InGaZnO4 in the amorphous state, Ga atom (bonded to 4 O; 2.33 Å from the defect) at interstitial H (charge -1; as a hydroxyl; nearest metals Ga at 2.3 Å, In at 2.4 Å, Ga at 2.4 Å, Ga at 2.6 Å and In at 3.0 Å) by DFT (r2SCAN) (remark: not checked against measurements; a learned potential made the glass; metals trap two of the electrons, and in HSE06 such forms are almost never as stable as charge +1; includes a lasting rearrangement of the glass; without the cell's charged background, about 0.2 eV higher per unit of positive charge; with the core hole its sign may differ) -> initial-state Ga 1s binding-energy shift (relative to its element's mean in the defect-free film) -0.07 eV, initial-state Ga 1s binding-energy shift (relative to the same atom without the defect) 0.00 eV